Calculated properties

Formula	Symmetry	System	Theory	Result
GaNb₂C MAX phase (112̄0) surface	-	film 6.2 angstroms in thickness	r²SCAN	electron work function 3.49 eV
Al₅CuCo₂Ru₂	P4/mmm, #123	neutral Ru-on-Al antisite defect (next to 6 Al, 4 Cu and 4 Ru), 40 atoms per supercell	HSE	average DOS within approximately ±0.4 eV of the Fermi level 0.252 states/eV per atom
InMg₂N	R3̄m, #166	-	PET-OMat-S (machine-learned potential)	G_H 30.21 GPa; Hill Young's modulus E_H 78.04 GPa; elastic stiffness coefficient c11 173.2 GPa; elastic stiffness coefficient c12 61.82 GPa; elastic stiffness coefficient c13 1.78 GPa; elastic stiffness coefficient c33 115.1 GPa
AlRu₄Ti₅ (110) surface	P4/mmm, #123	film 6.5 angstroms in thickness	HSEsol	calculated energy band gap 0.00 eV
Ru₅VTa₂ (100) surface	Pbam, #55	film 10.7 angstroms in thickness	BEEF-vdW	electron work function 4.30 eV
Cu₇Nb₆	R3̄m, #166	-	GGA-PBEsol	cell volume per atom 14.1 Å3/atom
MgZn4S4Se	Imm2	Ga substituting for Mg, 1 in 5	PBEsol+D3	total spin moment m_s of the cell 0.910 Bohr magnetons; largest single-site spin moment (m_max) 0.272 Bohr magnetons
Zr₄C₂SbS (112̄0) surface	P6̄m2, #187	film 8.5 angstroms in thickness	SG4	average DOS within approximately ±0.2 eV of the Fermi level 0.541 states/eV per atom